GePt₂SiTi₂ (R3m, No. 160), +1.6% isotropic strain within the (0001) plane | PW91 | CBM effective mass 0.58 m_e